Computed values

Formula & Symmetry & Method & Result \\
\hline
Lu2AgAuTe4 & P21 & r2SCAN+rVV10 & E$_f$ -0.94 eV/atom \\
CeMg8Ni & Immm & r²SCAN & E$_f$ -0.03 eV/atom \\
orthorhombic BFLi$_2$O$_2$ & Pmc2$_1$, orthorhombic & HSE06 & calculated E$_g$ 7.26 eV \\
tetragonal Al$_3$B$_4$Be$_5$ & P$\bar{4}$m2, tetragonal & PBE & calculated E$_g$ 0.00 eV \\